Calculated properties

At the HSEsol level, Sr₂Mn₄PbSi₃ [Amm2] shows a N(E) within ~0.2 eV of EF of 0.323 states/eV per atom, a spin polarization near EF of 9.94 % and a largest atomic spin magnetic moment of 3.785 μB.

At the PBEsol level, Y₂NiAl₄Ge₂ [I4/mmm] shows a N(E) within ~0.2 eV of EF of 0.347 states/eV per atom.

According to r²SCAN, FeCo3Pt [P21/m] (at 4 GPa) has a N(E) within ~0.2 eV of EF of 0.720 states/eV per atom, a spin polarization near EF of -57.99 % and a largest atomic spin magnetic moment of 3.078 μB.

According to SCAN, VHfCN [R3m] (uniaxial [11̄00] strain of +1.5%) has a N(E) within ~0.2 eV of EF of 0.450 states/eV per atom and an average electron speed at the Fermi level of 4.021 10⁵ m/s.